DFT results

1. LiBi3S5 (C2/m): r2SCAN meta-GGA electron effective mass m* 0.33 mₑ
2. lanthanum manganese sulfide (LaMnS3) (Pnma): r2SCAN meta-GGA net magnetic moment μ 0.00 μ_B/atom
3. α-MoO3 (Pnma): r²SCAN+rVV10 hole mass parallel to the c-axis 0.91 mₑ, hole eff. mass (b direction) 1.8 mₑ, m_h* along a 16 mₑ
4. zirconium nickel sulfide (Zr4Ni2S) (C2/m): r2SCAN meta-GGA perceptual lightness L* 77, CIELAB red-green coordinate a* 1, yellowness (b*) 5, chroma (C*_ab) 5
5. intermetallic CaAu2Sn (P63/mmc): r2SCAN meta-GGA optical dielectric constant (real part, 633 nm) -7.9, ε_2 at 633 nm 6.9
6. gold tin selenide (AuSn2Se) (R-3m): r²SCAN+rVV10 unscreened Drude plasma frequency ħω_p 7.07 eV, minimum unscreened plasma energy over polarizations 6.84 eV, lowest volume plasmon energy E_p 12.76 eV, quasi-static Q_LSPR (−ε_1/ε_2) at 633 nm 0.56, solar absorptivity of the opaque material 26 %, light transmittance τ_v of a 10 nm layer 15 %
7. lanthanum cobalt silicide (La3CoSi3) (C2/m): r2SCAN meta-GGA La 5d electron count per atom (filled states) 2.3, lanthanum 5d band centre (filled states only, Fermi level at zero) -2.02 eV, La 4f electron count per atom (filled states) 0.1, lanthanum 4f band centre (filled states only, Fermi level at zero) -1.55 eV, Co 3d electron count per atom (filled states) 7.8, cobalt 3d band centre (filled states only, Fermi level at zero) -2.06 eV
8. intermetallic RhIrIn2 (Fm-3m): r2SCAN meta-GGA (remark: elastically unstable) 11 component of the elastic stiffness tensor in Voigt notation 157 GPa, 12 component of the elastic stiffness tensor in Voigt notation 200 GPa, 44 component of the elastic stiffness tensor in Voigt notation 89.6 GPa
9. zirconium titanium germanide (ZrTiGe) (P4/nmm): r2SCAN meta-GGA volume scaling exponent of the magnetic moment 1.13, bulk modulus 133 GPa
10. cesium holmium scandium telluride (Cs3Ho2ScTe6) (C2/m): r²SCAN+rVV10 formation enthalpy -1.59 eV/atom
11. intermetallic Nb2Ga5 (P4/mbm): r2SCAN meta-GGA density of states at the Fermi level 0.36 per eV per atom
12. CaV2Ru3 (P4/mmm): r2SCAN meta-GGA perceptual lightness L* 83, CIELAB red-green coordinate a* -1, yellowness (b*) 0.00, chroma (C*_ab) 1
13. sodium barium chromium chloride (NaBaCrCl6) (P312): r²SCAN+U+rVV10 shifted to the HSE06 gap n_⊥c (λ = 589 nm) 1.77, index of refraction for c-polarized light (589 nm) 1.78
14. intermetallic Pd6AuSn (C2/m): r2SCAN meta-GGA imaginary dielectric function ε_2 (interband only) at 3 eV 10, imaginary dielectric function ε_2 (interband only) at 5 eV 5.6
15. Y6RhTe2 (P-62m): r²SCAN+rVV10 average Bader volume of Y 20.5 Å^3, average Bader volume of Rh 36.2 Å^3, average Bader volume of Te 39.4 Å^3
16. OsCl4 (Cmmm): r²SCAN+rVV10 shifted to the HSE06 gap refractive index at 589 nm for light polarized along a 2.92, n_b(589 nm) 2.23, index of refraction for c-polarized light (589 nm) 2.50
17. Ge1 Mg1 S3 (P21/c): r²SCAN+rVV10 shifted to the HSE06 gap n_∞ 2.16, optical dielectric constant 4.66, n(589 nm) 2.24, Δn (long-wavelength limit) 0.040, 589 nm birefringence 0.040, Abbe number V_d 19
18. intermetallic Y2Pt4In3Sn (P-4m2): r2SCAN meta-GGA ρλ product along the least favorable axis 52.5 ×10⁻¹⁶ Ω m²
19. Zr6CuIn2 (P-62m): r2SCAN meta-GGA ρλ product along the least favorable axis 35.1 ×10⁻¹⁶ Ω m²
20. intermetallic CaSc3Rh4 (R-3m): r2SCAN meta-GGA unscreened Drude plasma frequency ħω_p 5.24 eV, lowest volume plasmon energy E_p 10.91 eV, quasi-static Q_LSPR (−ε_1/ε_2) at 633 nm 0.61, solar absorptivity of the opaque material 39 %, light transmittance τ_v of a 10 nm layer 45 %, spectral width of the indefinite-permittivity range 0.00 eV
21. Ac1 I1 O8 Tc2 (P-3m1): r²SCAN shifted to the HSE06 gap+SOC n_∞ 1.99, optical dielectric constant 3.94, n(589 nm) 2.32, Δn (long-wavelength limit) 0.047, 589 nm birefringence 0.043, direct optical absorption onset E_onset at 1 μm⁻¹ 2.07 eV
22. barium gold arsenide (Ba3Au3As2) (Cmcm): r²SCAN+rVV10 mean ε2 over 800–2500 nm (interband only, no Drude term) 9.0
23. manganese uranium iodide (MnUI6) (P-31m): r²SCAN+U+rVV10 electron effective mass m* 7.60 mₑ
24. intermetallic FePt6Zn5 (Immm): r2SCAN meta-GGA bulk modulus B 200 GPa
25. strontium iridium germanide (Sr2Ir2Ge) (C2/c), 193Ir Mössbauer spectrum: r2SCAN meta-GGA Ir IS vs. Ir metal 1.32 mm/s
26. B5 H1 O10 Sr2 (P21/c): r²SCAN+SOC electronic band gap at the r2SCAN+SOC level 5.42 eV
27. Rb2TcCl6 (Fm-3m): r²SCAN+rVV10 magnetic transition temperature (MFA) 19 K, paramagnetic Curie–Weiss temperature -57 K, magnon bandwidth 6.6 meV, highest magnon speed 4.9 km s⁻¹
28. strontium gold silicide (SrAu2Si2) (I4/mmm): r2SCAN meta-GGA ρλ product along the least favorable axis 15.3 ×10⁻¹⁶ Ω m²
29. intermetallic Ca3Ga2Bi4 (C2/c): r²SCAN+rVV10 Ga 4s electron count per atom (filled states) 1.2, gallium 4s band centre (filled states only, Fermi level at zero) -7.05 eV, Ga 4p electron count per atom (filled states) 2.0, Bi 6s electron count per atom (filled states) 1.7, bismuth 6s band centre (filled states only, Fermi level at zero) -11.23 eV, Bi 6p electron count per atom (filled states) 4.1
30. Ra2LaPtO6 (Fm-3m): r2SCAN meta-GGA distance between the nearest platinum and oxygen atoms 1.99 angstrom, distance between the nearest lanthanum and oxygen atoms 2.34 angstrom, distance between the nearest radium and oxygen atoms 3.07 angstrom
31. HfIrPt2 (P4/mmm): r2SCAN meta-GGA imaginary dielectric function ε_2 (interband only) at 0.5 eV 14, imaginary dielectric function ε_2 (interband only) at 0.75 eV 22, imaginary dielectric function ε_2 (interband only) at 1 eV 26, imaginary dielectric function ε_2 (interband only) at 1.25 eV 26, imaginary dielectric function ε_2 (interband only) at 1.5 eV 22, imaginary dielectric function ε_2 (interband only) at 2 eV 22
32. intermetallic Pd2GaAl8 (C2/m): r2SCAN meta-GGA spectral width of the indefinite-permittivity range 0.00 eV, mean ε2 over 800–2500 nm (interband only, no Drude term) 61